First-principles data

| compound | space group | method | result |
|---|---|---|---|
| triclinic MgAl2(AsO4)2(OH)2·8H2O | P-1 | DFT-r2SCAN | elastic constant C24 -8.4 GPa; elastic constant C25 1.5 GPa; elastic constant C26 -1.6 GPa; elastic constant C34 -11.4 GPa; elastic constant C35 -0.1 GPa; elastic constant C36 -1.7 GPa |
| C14H22 | P21/c | r²SCAN+rVV10 shifted to the HSE06 gap | refractive index along the b axis at 589 nm 1.67; n(589 nm) at 4° from c 1.68; principal refractive index at 589 nm (axis close to the bc-plane normal) 1.73 |